Calculated properties

Within r2SCAN molecular dynamics, one impact of a neutral 25 eV Ar atom on initially bare TiN(100), after adding 8.4 Cl per nm² (incident along the normal, on a line that passes 1.36 Å from Cl 2.2 Å above the top and 1.01 Å from N 0.3 Å below the top, slab at 0 K, depths below the host's highest atom, negative above it) (remark: one trajectory, not a mean) is found to have a ΔPE at 41 fs of 4.99 eV, a ΔPE at 50.6 fs of 9.16 eV, a ΔPE at 56.1 fs of 12.79 eV, a ΔPE at 67.5 fs of 13.35 eV, a ΔPE at 114.2 fs of 12.96 eV and a ΔPE at 153.5 fs of 9.76 eV.
the reaction Ni(CH2CHCH2)(Cp)* → Ni(cyclo[CCHCHCHCH])(CH2CHCH2)* + H* on Ni/Si-terminated NiSi(111) precovered with 2.6 H per nm² (1.16 nm² cell) was studied in RPBE//rev-vdW-DF2 (remark: the layer rearranges into a higher form than its reference, and a lower one may exist; the reactant is unbound in this method, so this means little), where its forward activation barrier from the adsorbed reactant equals 0.84 eV.
Fe on Ge's site in rutile GeO2 in P42/mnm (charge -1, spin 5/2, about D2h symmetry, nucleus: Ge with 6 O at 1.85 to 1.93 Å, 3.42 Å from the atom with the most spin, mean of 4 alike) was studied in HSE06 hybrid DFT (remark: the isotropic part lacks core polarization), where its smallest-magnitude principal value of the ⁷³Ge hyperfine tensor equals -0.56 MHz, its intermediate-magnitude principal value of the ⁷³Ge hyperfine tensor equals -0.61 MHz and its principal ⁷³Ge HFCC of greatest magnitude equals -0.87 MHz.
Mn substituting for Hf in HfSiO4 in I4_1/amd, no. 141 (charge +1, spin 2, about Cs symmetry) was studied in PBEsol on HSE06 geometries (remark: the ground state is unsure), where its total spin population on the Hf atoms equals -0.01 electrons, its total spin population on the Mn atoms equals 2.81 electrons, its total spin population on the O atoms equals 1.18 electrons and its total spin population on the Si atoms equals 0.01 electrons.
Within r2SCAN meta-GGA, an O interstitial near where Al2SiO5 meets the (0001) face of GaN (0.4 Å into the amorphous Al2SiO5 from interface 2, the N face, (000-1), of GaN against Al2SiO5, bonded to 1 H + 1 N at charge 0, bonded to 2 Al at charge -2) (remark: one site in one model; includes a wider rearrangement of the stack; the defect moves or rebonds away from this site; the same calculation in HSE06 missed its lab check) is found to have a defect effective U parameter centered on charge state -1 of 0.03 eV.
The etch step (*N)2(*NH)SiF + HCl(g) → (*N)(*NH)SiClF + *NH (HCl breaking the Si-N back bond (to *N)) on Si3N4 (amorphous, surface F: 4.3 nm⁻², surface NH: 4.3 nm⁻²) (at the Si that starts bonded to F at 1.59, N at 1.69, N at 1.80 and N at 1.84 Å, whose 1.80 Å bond breaks, 1.16 nm² cell) was studied in transition-state theory on r2SCAN+rVV10 (remark: this method missed its lab check on barriers; its edge-sharing tetrahedra may be unusually reactive; one patch of a glass that a learned potential made; one site of one small amorphous model; the surface is metastable, as it has a lower form), where its log10 of the reaction rate per free site in s⁻¹ from the gas phase at 1 Torr and 25 °C equals -11.9, its log10 of the reaction rate per free site in s⁻¹ from the gas phase at 1 Torr and 250 °C equals -6.0, its log10 of the reaction rate per free site in s⁻¹ from the gas phase at 1 Torr and 600 °C equals -2.8, its log base 10 of the per-second reaction rate constant of the adsorbed species at 25 °C equals -8.4, its log base 10 of the per-second reaction rate constant of the adsorbed species at 250 °C equals 0.1 and its log base 10 of the per-second reaction rate constant of the adsorbed species at 600 °C equals 4.6.
An ordered monolayer of the phosphonic acid C6H2F5O3P (R-PO(OH)2 → RPO3H* + H*, R = pentafluorophenyl, H* on a surface anion) on adsorbate-free monoclinic WO3(001) surface (1.84 molecules per nm², 1 per cell) was studied in rev-vdW-DF2 (remark: this kind of calculation missed its lab check; protons moved, so the layer isn't quite the equation's product), where its height of the monolayer's topmost atom above that of the uncoated surface, excluding hydrogen atoms equals 4.5 Å.
heavily doped InGaZnO4 (R3m) in which 3.1×10²¹ bromine atoms per cm³ replace 6.25% of the oxygen atoms (crystal with Ga and Zn in separate layers, periodic array of neutral dopants, site beside 1 Ga and 3 Zn, at the undoped r2SCAN lattice, site symmetry 3m, no spin-orbit coupling) was studied in HSE06 on r2SCAN geometries (remark: this method missed its lab check; the structure may be peculiar to so small a cell), where its calculated Eg(doped) − Eg(undoped), taken between host-like band edges equals -0.127 eV.